First-principles data

| Formula | System | Functional | Remark | Result |
|---|---|---|---|---|
| model SiOCH: methylated a-SiO2, 2.8 Si-CH3 nm⁻², 1.4 OH nm⁻² | reaction O-H* + TiI4 → O-TiI3* + HI at a full inhibitor layer of (dimethylamino)trimethylsilane (bound by SiMe3(NMe2) + H* → SiC3H9* + C2H7N; 0.7 per nm²), 1.45 nm² surface unit cell, gas-phase pressure of 10 Pa | transition-state theory on r²SCAN+rVV10 | not checked against measurements; one patch of a glass that a learned potential made; the slab may have a lower form; with estimated vibrations | activation energy of the reaction from the adsorbed state, from the local Arrhenius slope at 400 °C 0.95 eV; log₁₀ of the Arrhenius prefactor for the surface reaction starting from the adsorbed state, in s⁻¹, at 400 °C 13.3; log10 k_fwd (k_fwd in s⁻¹, adsorbed reactant) at 400 °C 6.2; log10 kr (reverse reaction, kr in s⁻¹) at 400 °C 9.0; Arrhenius activation energy for desorption of the gaseous product at 400 °C 0.25 eV; base-10 logarithm of the Arrhenius A factor for release of the gaseous product from the surface, in s⁻¹, at 400 °C 14.1 |
| Ru(0001) with O adatoms occupying 25% of the hcp hollow sites in a (2×2) array | reaction MoCl5 → MoCl4* + Cl* at a full inhibitor layer of (dimethylamino)trimethylsilane (bound by SiMe3(NMe2) → SiC3H9* + C2H6N*; 1.1 per nm²), 1.76 nm² surface unit cell, gas-phase pressure of 10 Pa | transition-state theory on r²SCAN+rVV10 | not checked against measurements; the inhibitors move aside, over an unknown barrier; with estimated vibrations | activation energy of the reaction from the adsorbed state, from the local Arrhenius slope at 400 °C 0.45 eV; log₁₀ of the Arrhenius prefactor for the surface reaction starting from the adsorbed state, in s⁻¹, at 400 °C 13.2; log10 k_fwd (k_fwd in s⁻¹, adsorbed reactant) at 400 °C 9.8; log10 kr (reverse reaction, kr in s⁻¹) at 400 °C 5.7; log10 of the forward rate per site in s⁻¹ at 400 °C, ignoring the reverse reaction 4.1 |
| clean tungsten (110) surface | reaction Hf(NMe2)4 → C8H23HfN4* + H* (by C-H scission; Hf(NMe2)4 = tetrakis(dimethylamido)hafnium) at a full inhibitor layer of pinacolborane (bound by HBpin → BC6H12O2* + ½ H2; 2.7 per nm²), 1.48 nm² surface unit cell, gas-phase pressure of 10 Pa | transition-state theory on r²SCAN+rVV10 | not checked against measurements; with estimated vibrations | activation energy of the reaction from the adsorbed state, from the local Arrhenius slope at 250 °C 2.11 eV; log₁₀ of the Arrhenius prefactor for the surface reaction starting from the adsorbed state, in s⁻¹, at 250 °C 8.5; log10 k_fwd (k_fwd in s⁻¹, adsorbed reactant) at 250 °C -11.8; log10 γ (γ = reaction probability per collision) at 250 °C -24.6 |
| amorphous Al2O3 with 7.2 OH per nm², carrying the product of O-H* + MoCp2H2 → O-MoH2(C5H5)* + CpH | reaction MoH2(C5H5)* + H2 → MoH3* + CpH, 1.11 nm² surface unit cell, gas-phase pressure of 10 Pa | transition-state theory on HSE06-D3(BJ)//r²SCAN+rVV10 | not checked against measurements; a lower path may exist; a spin crossing wasn't calculated; one patch of a glass that a learned potential made; the slab has a lower form | activation energy of the reaction from the adsorbed state, from the local Arrhenius slope at 250 °C 1.49 eV; log10 k_fwd (k_fwd in s⁻¹, adsorbed reactant) at 250 °C -4.5; log10 kr (reverse reaction, kr in s⁻¹) at 250 °C 5.0; log10 of the forward rate per site in s⁻¹ at 250 °C, ignoring the reverse reaction -11.7 |
| clean tantalum (110) surface | reaction Ru(EtCp)2 → C14H17Ru* + H* (by C-H scission; Ru(EtCp)2 = bis(ethylcyclopentadienyl)ruthenium), 1.23 nm² surface unit cell, gas-phase pressure of 10 Pa | transition-state theory on optB88-vdW//r²SCAN+rVV10 | r2SCAN+rVV10 missed its lab check on sticking probabilities; the adsorbed molecule has a nearly broken bond; with estimated vibrations | activation energy of the reaction from the adsorbed state, from the local Arrhenius slope at 250 °C 0.91 eV; log10 k_fwd (k_fwd in s⁻¹, adsorbed reactant) at 250 °C 5.3 |
| dimerized (100) face of Si0.5Ge0.5 (2×1 reconstruction, every dimer atom singly H-terminated) | reaction Si-H* + MoF6 → Si-F* + MoHF5, 1.22 nm² surface unit cell, gas-phase pressure of 10 Pa | transition-state theory on r²SCAN+rVV10 | this method missed its lab check on sticking probabilities; an electron probably moves on adsorption; one random arrangement of the alloy; the path was followed in a higher electronic state | activation energy of the reaction from the adsorbed state, from the local Arrhenius slope at 250 °C 0.89 eV; log₁₀ of the Arrhenius prefactor for the surface reaction starting from the adsorbed state, in s⁻¹, at 250 °C 11.0; log10 k_fwd (k_fwd in s⁻¹, adsorbed reactant) at 250 °C 2.5 |
| bare Cu(111) | reaction Ru(PhEt)(Et-chd) → Ru(PhEt)* + Et-chd* (Ru(PhEt)(Et-chd) = (1-ethyl-1,4-cyclohexadiene)(ethylbenzene)ruthenium) at a full inhibitor layer of aniline (bound by aniline → C6H6N* + ½ H2; 5.4 per nm²), less one molecule per cell,, 1.48 nm² cell, gas at 10 Pa | transition-state theory on rev-vdW-DF2//r²SCAN+rVV10 | not checked against measurements; a surface atom is drawn up, over an unknown barrier; from a constrained structure, not a true saddle; the inhibitors move aside, over an unknown barrier; with estimated vibrations | activation energy of the reaction from the adsorbed state, from the local Arrhenius slope at 250 °C 3.29 eV; log10 k_fwd (k_fwd in s⁻¹, adsorbed reactant) at 250 °C -15.8; log10 γ (γ = reaction probability per collision) at 250 °C -30.1 |
| pristine amorphous HfO2 | reaction [C4H9S]* + Ru(tmm)(CO)3 → [C4H9S]Ru(tmm)(CO)2* + CO (Ru(tmm)(CO)3 = tricarbonyl(trimethylenemethane)ruthenium) at a full inhibitor layer of butanethiol (bound by BuSH → C4H9S* + H*; 0.8 per nm²), 1.19 nm² surface unit cell, gas-phase pressure of 10 Pa | transition-state theory on r²SCAN+rVV10 | not checked against measurements; an unconfirmed saddle; one patch of a glass that a learned potential made; with estimated vibrations | activation energy of the reaction from the adsorbed state, from the local Arrhenius slope at 250 °C 1.80 eV; log₁₀ of the Arrhenius prefactor for the surface reaction starting from the adsorbed state, in s⁻¹, at 250 °C 13.1; log10 k_fwd (k_fwd in s⁻¹, adsorbed reactant) at 250 °C -4.3; log10 kr (reverse reaction, kr in s⁻¹) at 250 °C 3.3; log10 γ (γ = reaction probability per collision) at 250 °C -10.5 |